Computed values

With rev-vdW-DF2, we obtain for the Al(CH3)2/Mo(110) adsorption system (remark: some starts fell apart, so it may be short-lived) a shortest bond from adsorbate Al to surface Mo of 2.66 Å, a shortest bond from adsorbate C to surface Mo of 2.52 Å, a longest Al-C bond length within the adsorbate of 2.06 Å and a longest C-H bond length within the adsorbate of 1.11 Å.